Simulation summary

With DFT (r2SCAN), we obtain for ZnS(001) contacted by ZrPd$_3$ an interfacial energy γ of 0.92 J m-2.

With r²SCAN with HSE06 band edges, we obtain for AlN(10-10) contacted by NbB (remark: this method failed its lab check) a barrier height Φ$_{Bn}$ of 2.74 eV and a barrier height Φ$_{Bp}$ of 2.87 eV.

Calculations on the junction between Zn$_{0.25}$Cd$_{0.1875}$Mg$_{0.5625}$S and Zn$_{0.9375}$Mg$_{0.0625}$S$_{0.5}$Se$_{0.5}$ grown on GaAs(001) with HSE06 + spin-orbit coupling yield a barrier height for electrons going from Zn$_{0.25}$Cd$_{0.1875}$Mg$_{0.5625}$S to Zn$_{0.9375}$Mg$_{0.0625}$S$_{0.5}$Se$_{0.5}$ of -0.057 eV, a barrier height for holes going from Zn$_{0.25}$Cd$_{0.1875}$Mg$_{0.5625}$S to Zn$_{0.9375}$Mg$_{0.0625}$S$_{0.5}$Se$_{0.5}$ of -0.844 eV, a theoretical E$_g$(Zn$_{0.25}$Cd$_{0.1875}$Mg$_{0.5625}$S) of 3.565 eV and a theoretical E$_g$(Zn$_{0.9375}$Mg$_{0.0625}$S$_{0.5}$Se$_{0.5}$) of 2.664 eV.

Calculations on CdZnTe$_2$(110) contacted by Cu with r²SCAN with HSE06 band edges (remark: this method failed a lab check: a barrier's change between two contacts on one III–V crystal; this method failed a lab check: a barrier's change between two nitrides or other such compounds on Si or Ge) yield a barrier height Φ$_{Bn}$ of 0.50 eV and a barrier height Φ$_{Bp}$ of 0.98 eV.

With r²SCAN+rVV10, we obtain for AuCu3-type TmIn$_3$(100) on a cubic LaS(100) substrate an ideal work of separation (W$_{sep}$) of 1.33 J m-2, a shortest interfacial contact distance of 3.30 Å and a contact potential difference Φ(TmIn$_3$) − Φ(LaS) of 2.29 eV.

With DFT (r2SCAN), we obtain for 6H-SiC(0001) contacted by ZrGa an interfacial energy γ of 1.78 J m-2.

With r²SCAN+rVV10 with HSE06 band edges, we obtain for a film of orthorhombic Sb$_2$S$_3$(100) on cubic InSb(110) a barrier height for holes going from Sb$_2$S$_3$ to InSb of -1.03 eV and a barrier height for electrons going from InSb to Sb$_2$S$_3$ of 0.66 eV.

Calculations on a film of trigonal Te(10-10) on orthorhombic PbO(100) with r²SCAN+rVV10 with HSE06 band edges yield a barrier height for holes going from Te to PbO of 0.89 eV and a barrier height for electrons going from PbO to Te of -1.60 eV.

Calculations on a film of tetragonal NbAs(001) on half-Heusler LiZnP(110) with r²SCAN+rVV10 with HSE06 band edges (remark: this method failed a lab check: a barrier's change between two metals on one substrate) yield a barrier height Φ$_{Bn}$ of 0.96 eV and a barrier height Φ$_{Bp}$ of 0.90 eV.

With r²SCAN+rVV10, we obtain for hexagonal Ru(10-11) on an orthorhombic ScAlN$_2$(110) [wurtzite (10-10)] substrate (remark: this method failed a lab check: work of separation) an ideal work of separation (W$_{sep}$) of 2.92 J m-2.

Calculations on hexagonal NiAs(10-11) on a tetragonal MnPd(110) substrate with r²SCAN+rVV10 yield an ideal work of separation (W$_{sep}$) of 2.86 J m-2, a shortest interfacial contact distance of 2.47 Å and a contact potential difference Φ(NiAs) − Φ(MnPd) of 0.56 eV.

Calculations on Au3Ta on amorphous HfO2 with DFT (r2SCAN) (remark: a learned potential made the glass; this method failed a lab check: effective work function on HfO₂) yield a metal gate effective work function of 4.386 eV.

Calculations on crystalline Mo$_3$TiN$_4$/a-ZrO$_2$, with 2 O/nm² at the interface with DFT (r2SCAN) (remark: a learned potential made the glass; this method failed its lab check) yield a metal gate effective work function of 4.315 eV.

With r²SCAN+rVV10, we obtain for fcc Pd(111) on a trigonal Se(10-10) substrate a shortest interfacial contact distance of 2.33 Å and an interface dipole of 0.45 eV.

With hybrid DFT (HSE06), we obtain for C_As substitutional defect at the interface between Pd(001) and GaAs(001) (1.56×10¹⁴ per cm²) (remark: an idealized interface; the same calculation in r2SCAN failed its lab check on Si and Ge) an energy change on moving the impurity from the main interface site to the As site in the bulk of GaAs of 0.91 eV, a relative energy for As-site substitution in the fourth GaAs atomic layer (main interface site = 0) of 0.43 eV and an energy change on moving the impurity from the main interface site to the As site in the second atomic layer of GaAs of 0.00 eV.

With r²SCAN+rVV10, we obtain for cubic ScPt$_3$(110) on a rhombohedral KErTe$_2$(10-14) substrate (remark: this method failed a lab check: work of separation) an ideal work of separation (W$_{sep}$) of 1.85 J m-2.